DFT results

[mBJ] hexagonal diamond elemental silicon, shear strain of +2.25% between the [11-20] and [0001] directions: reciprocal of the direction-averaged inverse hole effective mass = 0.320 m₀; vs experiment: unstrained Si (phase not stated): hole mass = 0.16 m_e (smallest effective mass)
[rev-vdW-DF2] N3Br (bromine azide) (Cmc21), external pressure of 4 GPa: reciprocal of the direction-averaged inverse hole effective mass = 3.669 m₀
[vdW-DF-cx] potassium gallium tin sulfide KGaSnS4 (I-4): reciprocal of the direction-averaged inverse hole effective mass = 1.221 m₀
[HSE06+D3(BJ)] C7H3ClN2O2 (P-1), external pressure of 4.5 GPa (remark: doubtful): reciprocal of the direction-averaged inverse hole effective mass = 3.434 m₀
[HSE06+D3] C3H12GaN (R3m), external pressure of 6 GPa (remark: doubtful): reciprocal of the direction-averaged inverse hole effective mass = 1.267 m₀
[rVV10] GeBi2Te4 (R-3m): reciprocal of the direction-averaged inverse hole effective mass = 0.106 m₀
[TASK] Ga2CdSiAs4 (I-42m): reciprocal of the direction-averaged inverse hole effective mass = 0.178 m₀
[r2SCAN] potassium iridium sulfide KIrS2 (R-3m): reciprocal of the direction-averaged inverse hole effective mass = 0.897 m₀, G_VRH = 44.77 GPa, Hill Young's modulus E_H = 112.8 GPa, elastic modulus C11 = 187.5 GPa, elastic modulus C12 = 54.38 GPa